Calculations on CdInAsS (Pmn21) with r2SCAN yield a crystal density of 5.16 g/cc, a formation energy ΔE_cp relative to the most competing phases of 19 meV atom⁻¹ and a cohesive energy of the solid of 2.90 eV per atom.